CuBe₂GaSe₄ (I4̄) by r2SCAN+rVV10 → shear elastic modulus 43 GPa, Young's modulus E 110 GPa
Sm6RuO12 (R-3) by r2SCAN meta-GGA → heat of formation -3.2 eV/atom
CuSnON (Pmc2₁), temperature: 300, mass of: Sn, mass: 72.6 by Boltzmann equation in the hybrid HSE06, with Sn's mass set to 72.6 → off-diagonal share of the phonon thermal conductivity at 300 K in an HSE06 BTE calculation with the mass of one atomic species changed 2.15 %, relative contribution of four-phonon processes to the scattering of heat-carrying modes at 300 K, from the HSE06 Boltzmann transport equation with the atomic mass of one element modified 26.9 %, 50% heat accumulation mean free path Λ50 at 300 K from the Boltzmann transport equation (HSE06, mass substitution on one element) 24.4 nm, HSE06 phonon BTE thermal conductivity in the a direction at 300 K with a modified mass for one atomic species 10.83 W m⁻¹ K⁻¹, κL along b at 300 K (BTE, HSE06, one element's mass modified) 7.09 W m⁻¹ K⁻¹, c-axis lattice thermal conductivity κl at T = 300 K from Boltzmann transport with the HSE06 hybrid functional and a modified mass for one element 10.61 W m⁻¹ K⁻¹
HgZnS₂ (R3m), (112̄0)-oriented surface by r2SCAN meta-GGA → VBM depth below vacuum 5.9 eV
Sr₂TmTaO₆ (P2₁/c), (111)-oriented surface by r2SCAN meta-GGA → E_surf 1.3 J/m^2
WC-type hafnium monosulfide by Meep, on r2SCAN → wire-grid polarizer extinction ratio at 365 nm 29.8 dB, transmission of the wire grid at 365 nm 65 %
PrMg₄Ga₂ (Cmmm) by Meep, on r2SCAN → wire-grid polarizer extinction ratio at 365 nm 25.6 dB, transmission of the wire grid at 365 nm 72 %
Ho₃Pt₇Ge₄ (C2/m) by r2SCAN meta-GGA → superconducting gap variation over the Fermi surface (r2SCAN) 39 %, clean-limit coherence length (r2SCAN) 300 nm, clean-limit London penetration depth (r2SCAN) 81 nm, λ⟨ω²⟩ (r2SCAN) 84 meV², Allen-Dynes logarithmic average frequency ωln calculated with the r2SCAN functional 9.1 meV, clean-limit depairing current density 5.1 MA/cm²
Nb4ZnSi (P4/mcc), (332) surface by r2SCAN meta-GGA → workfunction 4.2 eV
Ge₂Sb₂Se₅ (P3̄m1) by rev-vdW-DF2 → heat of formation -0.3 eV/atom
SrTa₂Os₂ (I4/mmm) by phonons alone in r2SCAN, at 300 K → electronic mean free path ℓ at T = 300 K calculated with r²SCAN 5.0 nm
Ge₄Se₃S (P1̄) by r2SCAN+D4 → bulk modulus 26 GPa
ZrPt2Cu (P4/mmm) by r2SCAN meta-GGA → heat of formation -0.7 eV/atom
Ag₂SiSeS₂ (Cmc2₁), element: Ag by a learned potential, harmonic, on a structure that the potential relaxed and DFT didn't → lowest Γ-point optical phonon frequency from a machine-learned potential (negative if imaginary) 26 cm^-1, highest zone-centre mode wavenumber from an ML force field neglecting LO/TO splitting 585 cm^-1, lowest cell-doubling zone-boundary phonon frequency (MLIP, imaginary modes shown as negative) 13 cm^-1, MLIP minimum phonon frequency ω_min (negative if imaginary, otherwise 0) 0 cm^-1, highest phonon wavenumber calculated with a machine-learning force field 620 cm^-1, average vibrational frequency calculated with a machine-learned force field 202 cm^-1
Lu₂CI₂ (R3̄m) by r2SCAN+D4 → density ρ 7.99 g/cm³, energy relative to competing phases -52 meV per atom
V₂Ga₅ (P4/mbm), gap: HSE06, wavelength: 365, period: 100, width: 30, height: 150 by Meep, on r2SCAN → wire-grid polarizer extinction ratio at 365 nm 39.7 dB, transmission of the wire grid at 365 nm 64 %
Sc₃Ge (Pm3̄m) by r2SCAN meta-GGA → bulk modulus 72 GPa
Mn5Ir (Cmmm) by r2SCAN meta-GGA → shear elastic modulus 78 GPa, Young's modulus E 188 GPa
Ti₄CoAg (P4/mmm) by r2SCAN meta-GGA → shear elastic modulus 65 GPa, Young's modulus E 166 GPa
Nb₃Mo₃SnGe (R3), (213̄1)-oriented surface by r2SCAN meta-GGA → E_surf 2.4 J/m^2
SrTiN₂ (P4/nmm) by r2SCAN+rVV10 → largest longitudinal-mode acousto-optic figure of merit 4.35 10⁻¹⁵ s³/kg, Brillouin figure (n⁷p²/ρv)_max 465 10⁻⁹ m² s/kg, dn_avg/dP 3.47 10⁻³ per GPa, stress-optical constant C_max 33.8 per TPa
Mg₆FeO₈ (Fm3̄m) by r2SCAN+U → heat of formation -2.7 eV/atom
CrTaO4 (P2/c) by r2SCAN+U → magnetic moment per atom 0.0 μB/atom
orthorhombic Gd₂TiO₅, temperature: 300 by Boltzmann equation in the hybrid HSE06 (remark: without scattering by spins) → mean phonon thermal conductivity at 300 K from Boltzmann transport with the HSE06 hybrid functional 6.21 W m⁻¹ K⁻¹, smallest principal value of the HSE06 BTE lattice thermal conductivity tensor at 300 K 4.86 W m⁻¹ K⁻¹, ratio of κL along the most conductive direction to that along the least conductive at 300 K (Boltzmann transport, HSE06) 1.76
Lu6PtBi2 (P-62m) by r2SCAN meta-GGA → magnetic moment per atom 0.4 μB/atom
Zr₃CdO (Cmcm), (130)-oriented surface by r2SCAN meta-GGA → E_surf 1.6 J/m^2
CeBi₂O₄Se (P4/mmm) by r2SCAN+rVV10 → density ρ 8.82 g/cm³, energy relative to competing phases 18 meV per atom, crystal binding energy relative to isolated atoms 5.04 eV/atom
MgCoZn (Imma), (011)-oriented surface by r2SCAN meta-GGA → workfunction 3.5 eV
MgSn(BO₃)₂ (R3̄) by r2SCAN, of the electrons alone, at long wavelengths → refractive index anisotropy (Δn) 0.123, index of refraction 1.781
Ti₃Rh₂In₃ (P6̄2m) by r2SCAN meta-GGA → magnetic moment per atom 0.0 μB/atom
Zr3In (Pm-3m), (111) surface by r2SCAN+rVV10 → workfunction 4.2 eV
HfCr2 (Fd-3m) by r2SCAN meta-GGA → heat of formation 0.1 eV/atom